First-principles data

## YNbPd, (110) film, about 9 Å thick, with Au for the outermost Pd
vdW-DF-cx results
density of states N(E) averaged over approximately E<sub>F</sub> ± 0.2 eV: 1.260 states/eV per atom

## Sn<sub>2</sub>S<sub>3</sub>Se in Pmn2<sub>1</sub>, isolated sheet, 2-layer stack
PBE+D3(BJ) results
remark: doubtful
valence band maximum below the vacuum level: 6.12 eV

## NbRu<sub>3</sub> in P4/mmm, Cu<sub>Ru</sub> (site 2 of 2), doped with 4.17% copper and biaxially strained by -1.6% in the (001) plane
DFT (PBE) results
density of states N(E) averaged over approximately E<sub>F</sub> ± 0.4 eV: 1.004 states/eV per atom

## NaSbSeTe in R3m
DFT (PBEsol) results
conduction-band effective mass: 0.14 m₀

## B3 CaS, P<sub>S</sub>, substitution level 1/16
PBE+D3(BJ) results
total magnetic moment per cell: 1 μB
highest spin moment of any atom: 0.822 μB

## TaSnSe4 in P2/m, sheet, 1 layer
PET-OMat-S (machine-learned potential) results
remark: doubtful: it includes the strain energy of another functional's geometry
formation enthalpy: -0.55 eV atom⁻¹

## Li<sub>3</sub>PS<sub>4</sub> in I-42m, neutral v<sub>Li</sub> (site 2 of 2), supercell size: 32 atoms
DFT (LDA) results
remark: doubtful: the moment doesn't fit the electron count, so bands are partly filled on this k-mesh
total magnetic moment per cell: 0.558 μB
highest spin moment of any atom: 0.028 μB

## Ru2Al3 in I4/mmm, neutral Al vacancy (next to 9 Al and 5 Ru), 25-atom cell, Al-rich
optB88-vdW results
remark: doubtful: it includes the strain energy of another functional's geometry
formation energy E<sub>f</sub>: 2.55 eV

## Mg3SeTe2 in Imm2, Zn substituting for Mg (next to 1 Se and 3 Te), 1 in 15
DFT (PBEsol) results
substitution energy: 0.98 eV

## HfPtS<sub>4</sub> in P2/m
PBE+D3(BJ) results
unit-cell edge length a: 5.634 Å
cell length b: 3.590 Å
cell length c: 5.862 Å
ρ<sub>calc</sub>: 7.035 g cm⁻³
⟨d<sub>NN</sub>⟩: 2.441 Å
β angle of the conventional unit cell: 92.31 °

## In<sub>4</sub>Se<sub>3</sub>S in C2/m, isolated sheet, 2-layer stack
r2SCAN+D3(BJ) results
valence band maximum below the vacuum level: 5.99 eV

## LaRu<sub>2</sub>Si<sub>2</sub> in I4/mmm, neutral v<sub>Si</sub>, 25-atom cell, μ<sub>i</sub> = μ<sub>i</sub>(pure element)
DFT (PBEsol) results
formation energy E<sub>f</sub>: 4.78 eV

## NiAs-type NiBi in P63/mmc, (10-10) surface, 3.6 Å film
DFT (r2SCAN) results
WF: 4.64 eV

## 4H-PbI<sub>2</sub>, In<sub>Pb</sub>, substitution level 1/8
PBE+D3(BJ) results
unit-cell edge length a: 4.537 Å
cell length c: 14.00 Å
average distance from the dopant site to its 6 nearest neighbors: 3.160 Å
per-atom volume change ΔV/V<sub>0</sub>: -0.896 %

## VWSi<sub>4</sub>(010) surface in Cmmm, 3.9 Å thick film
LDA (VWN) results
remark: doubtful: it includes the strain energy of another functional's geometry
γ<sub>surf</sub>: 2.59 J m⁻²

## Al<sub>6</sub>GaBP<sub>8</sub> in F-43m
HSE06@PBE results
theoretical band-gap energy: 1.89 eV